With hybrid DFT (HSE06), we obtain for In₂GaNpCl₆ (space group #146) a calculated energy gap of 3.19 eV.
With DFT (r2SCAN), we obtain for Sr2InSn6 (space group Immm) a lightness in the CIE L*a*b* color space of 80, a CIELAB a* of 0.00, a colour coordinate b* of -3 and a chroma (C*_ab) of 3.
Calculations on Rh₂Pt₉Zn (space group #123) with DFT (r2SCAN) yield an average spin moment per Rh atom including induced moments of 1.21 Bohr magnetons.
Calculations on NaRe2O2Cl6 (space group Immm) with r2SCAN+rVV10 yield a Na-site V_zz of -0.14 ×10²¹ V/m², a η_Q(Na) of 0.40, a magnitude of e²qQ/h at the Na site of 0.344 MHz, a maximum sodium nuclear quadrupole resonance (NQR) frequency of 0.176 MHz, a Re-site V_zz of -59.4 ×10²¹ V/m² and a η_Q(Re) of 0.15.
With DFT (r2SCAN), we obtain for Ti4Sn(PO4)6 (space group R-3) an occupation n_3p per P atom of 1.0, a VBM-referenced center of mass of the occupied P 3p partial DOS of -5.54 eV, an occupation n_2p per O atom of 5.0 and a VBM-referenced center of mass of the occupied O 2p partial DOS of -3.25 eV.
Calculations on Rb₃Cd₂MnF₉ (space group #164) with r2SCAN+U yield an occupation n_2p per F atom of 5.8 and a VBM-referenced center of mass of the occupied F 2p partial DOS of -3.98 eV.
Calculations on BaVF₄ (space group #63) with r2SCAN+U yield a separation of the two highest valence bands in the VBM spin channel of 0.00 eV.
Calculations on Y₂Ta₄In₃C₃ (space group #15) with DFT (r2SCAN) yield a density of electronic states at ε_F of 0.39 per eV per atom.
Calculations on Pb₂ZnF₆ (space group #138) with DFT (r2SCAN) yield an energy separation ΔE to the next valence band of 0.00 eV.
Calculations on B32 NaTl with DFT (r2SCAN) yield a nearest-neighbour Na–Na distance of 3.24 Å and a nearest-neighbour Tl–Tl distance of 3.24 Å.
With DFT (r2SCAN), we obtain for BaSb₂B₄O₁₂ (space group #15) a second-order elastic constant C11 of 194 GPa, a second-order elastic constant C12 of 65.2 GPa, a second-order elastic constant C13 of 58.7 GPa, a second-order elastic constant C22 of 196 GPa, a second-order elastic constant C23 of 55.5 GPa and a second-order elastic constant C33 of 95.7 GPa.
Calculations on AgGa (space group P-6m2) with DFT (r2SCAN) yield a width of the hyperbolic region of 0.00 eV and a mean ε2 over 800–2500 nm (interband only, no Drude term) of 53.